Simulation summary

InGa2Al3As6 (Pm) by GLLB-SC -> calculated smallest direct gap 1.476 eV
Sn4SSeTe2 (Pm) by PBEsol -> calculated smallest direct gap 0.772 eV